SnPb3Ge4Si4 (space group P1) | DFT (r2SCAN) | mean interatomic distance between lead and its 4 nearest neighbouring atoms 2.752 Å
orthorhombic ordered Sn1.5Si1.5Pb (space group No. 38) | DFT (r2SCAN) | mean interatomic distance between lead and its 4 nearest neighbouring atoms 2.801 Å
Pb2Ge3Si3 (space group Pm) | DFT (r2SCAN) | mean interatomic distance between lead and its 4 nearest neighbouring atoms 2.711 Å